r2SCAN run on CoPdSi [P4/nmm], Ge substituting for Si, 1 in 8 finished: substitution energy = 0.79 eV